## PbPd$_2$Ce$_2$(100) slab (space group P4/mbm, No. 127), thickness t = 11.7 Å
r2SCAN results
mean nearest-neighbour distance: 2.874 Å
z$_{max}$ − z$_{min}$ of the slab's atomic positions: 10.15 Å
smallest interatomic separation: 2.772 Å

## Zn$_3$BeS$_4$ (space group P-43m, No. 215)
PBEsol results
relative permittivity ε$_r$ (electronic contribution, averaged over directions): 5.911
long-wavelength index of refraction (isotropic average): 2.431
Δn (n$_e$ − n$_o$): 0.000

## CuLaOTe (space group P4/nmm, No. 129), tellurium-site arsenic (As$_{\mathrm{Te}}$), site fraction 1/8
r2SCAN results
substitutional energy: 0.5 eV

## AlInMg$_6$ (space group P4/mmm, No. 123), neutral magnesium monovacancy (V$_{\mathrm{Mg}}$) (next to 4 Al and 8 Mg), 32-atom host supercell
HSE06 results
density of states within about 0.4 eV of the Fermi energy: 0.374 states/eV per atom

## Pb4SnSe2Te3 (space group Imm2), neutral Se vacancy (site 1 of 2), 30-atom cell
HSE06 results
calculated largest spacing between adjacent energy levels near the Fermi level: 0.458 eV
calculated energy of the lowest unoccupied state relative to the highest occupied state: 0.458 eV

## GeAsSe (space group C2/m), sheet, 5 layers
r2SCAN+D3(BJ) results
calculated band-gap energy: 0.7 eV

## In$_4$N$_3$As (space group Cm, No. 8), indium-site silicon (Si$_{\mathrm{In}}$) (next to 4 N), site fraction 1/16
r2SCAN results
density of states within about 0.4 eV of the Fermi energy: 0.106 states/eV per atom

## Y$_6$P$_3$TeSe$_2$ (space group P-1, No. 2), selenium-site sulfur (S$_{\mathrm{Se}}$), site fraction 1/6
r2SCAN+SOC results
density of states within about 0.4 eV of the Fermi energy: 0.319 states/eV per atom

## lithium niobate-type ZnGeO$_3$, germanium-site rhenium (Re$_{\mathrm{Ge}}$), site fraction 1/8
N12 results
net spin magnetization integrated over the cell: 3 μB

## Hf$_6$O (space group C2/m, No. 12), oxygen-site phosphorus (P$_{\mathrm{O}}$), site fraction 1/4
r2SCAN results
density of states within about 0.4 eV of the Fermi energy: 0.587 states/eV per atom

## Cd$_2$Zn$_2$STe$_3$ (space group Cmm2, No. 35)
r2SCAN results
hole effective mass (harmonic mean over directions): 0.243 mₑ
energy relative to the composition-weighted average of Cd$_4$STe$_3$ and Zn$_4$STe$_3$ in their P-43m forms: 12.81 meV per atom

## InSc$_4$YN$_6$ (space group P-3m1, No. 164)
r2SCAN results
unit cell dimension a: 3.255 Å
c-axis lattice parameter: 15.85 Å

## tetragonal I₅KRb₄ (space group I4/mmm, no. 139), (100)-oriented surface, 10.2 Å film
r2SCAN+SOC results
remark: doubtful: it includes the strain energy of another functional's geometry
specific surface energy: 0.2 J/m²

## Zr$_4$N$_3$ (space group P-1, No. 2), zirconium-site titanium (Ti$_{\mathrm{Zr}}$) (5-fold site), site fraction 1/16
HSE06 results
density of states within about 0.4 eV of the Fermi energy: 0.315 states/eV per atom

## H$_3$OBr (space group R3m, No. 160), oxygen-site nitrogen (N$_{\mathrm{O}}$), site fraction 1/9
rVV10 results
remark: doubtful: differences from other cells or methods may come from unequal k-meshes, smearings or other settings
largest atomic spin magnetic moment: 0.204 μB

## BaMgO2 (space group Pnma)
SevenNet-0 (machine-learned potential) results
V/N: 16 Å3/atom

## GaAuZr$_4$N$_2$(11-20) slab (space group P-6m2, No. 187), thickness t = 6.5 Å
r2SCAN results
specific surface energy: 1.8 J/m²

## HfZrAsP (space group R3m), (11-20) surface, 7.3 Å film
HSE06 results
E$_{vac}$ − E$_F$: 3.9 eV

## Zn$_2$BeMgTe$_4$ (space group P3m1, No. 156)
PBEsol results
m$_e$*: 0.13 mₑ

## Hf2RuRh (space group P4/mmm), (110) surface, 4.5 Å film
HSE06 results
remark: doubtful: it includes the strain energy of another functional's geometry
specific surface energy: 1.9 J/m²

## hexagonal SnTi$_3$
r2SCAN results
unit cell dimension a: 5.891 Å
c-axis lattice parameter: 4.752 Å
ρ: 6.099 g/cm^3
mean nearest-neighbour distance: 2.916 Å
smallest interatomic separation: 2.911 Å
expt.: a = 5.9 Å (Ni3Sn type), density 6 g/cm³

## Ru$_4$WTi$_3$ (space group R-3m, No. 166), neutral ruthenium monovacancy (V$_{\mathrm{Ru}}$) (next to 7 Ti and 1 W), 32-atom host supercell
r2SCAN results
density of states within about 0.4 eV of the Fermi energy: 0.764 states/eV per atom

## Sr$_4$SbBr$_5$ (space group C2/m, No. 12)
HSE06 results
unit cell dimension a: 19.66 Å
unit cell dimension b: 4.649 Å
c-axis lattice parameter: 9.032 Å
ρ: 3.671 g/cm^3
mean nearest-neighbour distance: 3.128 Å
conventional unit cell angle β: 107.2 degrees

## GeCu$_2$O$_4$ (space group C2/c, No. 15), oxygen-site fluorine (F$_{\mathrm{O}}$), site fraction 1/16
r2SCAN results
remark: doubtful
net spin magnetization integrated over the cell: 0.025 μB
largest atomic spin magnetic moment: 0.664 μB

## AlNaH$_4$ (space group I4$_1$/a, No. 88), neutral sodium monovacancy (V$_{\mathrm{Na}}$), 60-atom host supercell
TASK results
net spin magnetization integrated over the cell: 1 μB
largest atomic spin magnetic moment: 0.026 μB

## Pt$_2$YLa (space group Amm2, No. 38)
HSE06 results
calculated band-gap energy: 0.0 eV

## NiAuSnSb (space group P3m1), (11-20) surface, 4.1 Å film
optB86b-vdW results
density of states within about 0.2 eV of the Fermi energy: 0.587 states/eV per atom

## Ti6Bi2N, (0001) film, about 14 Å thick (on the ordered crystal's own axes), with Sb for the outermost Bi
PBEsol results
density of states within about 0.2 eV of the Fermi energy: 1.247 states/eV per atom
spin polarisation of the electronic states near the Fermi level: -2.02 %
largest atomic spin magnetic moment: 0.229 μB

## Ru$_2$BaGe$_2$(010) slab (space group Fddd, No. 70), thickness t = 15.7 Å
HSE06 results
density of states within about 0.2 eV of the Fermi energy: 0.342 states/eV per atom

## NbTa$_2$CrC$_4$ (space group R3m, No. 160), niobium-site zirconium (Zr$_{\mathrm{Nb}}$), site fraction 1/4
HSE12 results
density of states within about 0.4 eV of the Fermi energy: 0.202 states/eV per atom
spin polarisation of the electronic states near the Fermi level: -4.66 %
net spin magnetization integrated over the cell: 10.21 μB
largest atomic spin magnetic moment: 2.563 μB

## GaScMg(10-10) slab (space group P6$_3$/mmc, No. 194), thickness t = 4.1 Å
HSE12s results
E$_{vac}$ − E$_F$: 3.4 eV

## Au$_2$Ba(100) slab (space group I4$_1$/amd, No. 141), thickness t = 8.9 Å
PET-OMat-S (machine-learned potential) results
specific surface energy: 0.5 J/m²